DFT results

At the r²SCAN+rVV10 level, FrCoS2 (space group Immm) shows a Co 3d orbital occupancy per atom of 7.4, a centroid of the occupied Co 3d PDOS (E_F = 0) of -3.13 eV, a S 3p orbital occupancy per atom of 4.8 and a centroid of the occupied S 3p PDOS (E_F = 0) of -2.92 eV.